First-principles data

Au2CuIn2Sn [P-4m2], Zn substituting for Cu, 1 in 4 | HSE06 | substitution energy E_sub -0.64 eV